Calculations on the (110) face of uranium platinum carbide U2PtC2 in I4/mmm, tetragonal (film 9.8 angstroms in thickness) with r2SCAN (remark: doubtful: it includes the strain energy of another functional's geometry) yield a γ_surf of 1.36 J m-2. Calculations on the (110) face of indium nickel germanide InNiGe in F-43m, cubic (film 10.4 angstroms in thickness) with LDA (remark: doubtful: it includes the strain energy of another functional's geometry) yield a γ_surf of 1.21 J m-2. With HSE06, we obtain for a Co dopant on a Ni site in intermetallic FeNiAu2 in P4mm, tetragonal (substituted fraction x = 1/8) (remark: doubtful: it includes the strain energy of another functional's geometry) a substitutional energy of -0.23 eV. Calculations on a neutral In-on-Hf antisite defect in magnesium indium hafnium oxide MgIn2HfO6 in R3, rhombohedral (relative to the pure elements, supercell of 40 atoms) with optB86b-vdW (remark: doubtful: it includes the strain energy of another functional's geometry) yield an E_form of 7.81 eV. With r2SCAN+D3(BJ), we obtain for Te substituting for Sb in CsSnSb in P3m1 (1 in 9) (remark: doubtful) a net spin magnetic moment per cell of 0.298 Bohr magnetons and a maximum local spin moment of 0.028 Bohr magnetons. Calculations on intermetallic NbNi4(001) in Imma, orthorhombic (film 12.2 angstroms in thickness) with PBEsol yield a γ_surf of 2.57 J m-2. With LDA, we obtain for the barium tin osmium oxide BaSnOsO6 in C2, monoclinic a computed band gap Eg of 0.00 eV. With r2SCAN, we obtain for W substituting for Ta in Ta2RuCo5 in Cmmm (1 in 8) a substitutional energy of 0.67 eV. With r2SCAN, we obtain for ordered Mg0.5Zn0.5S0.25Se0.25Te0.5 in P-4, tetragonal a directional harmonic mean hole mass ⟨1/mh*⟩⁻¹ of 0.523 m₀. With r2SCAN, we obtain for the (10-11) face of Ti3Al (trititanium aluminide) in P6_3/mmc, hexagonal (film 16.8 angstroms in thickness) a γ_surf of 2.26 J m-2. Calculations on intermetallic Y5Pd4Ga in P4/mmm, tetragonal with BEEF-vdW yield an electronic DOS in a window of about ±0.2 eV centered on the Fermi energy of 0.620 states/eV per atom. With DD-PBE0, we obtain for a neutral Al vacancy (site 6 of 6) in indium aluminum antimonide InAl6Sb7 in R3m, rhombohedral (supercell of 42 atoms) (remark: doubtful) a computed widest band gap in the vicinity of the Fermi level of 0.497 eV, a net spin magnetic moment per cell of 0.498 Bohr magnetons and a maximum local spin moment of 0.067 Bohr magnetons.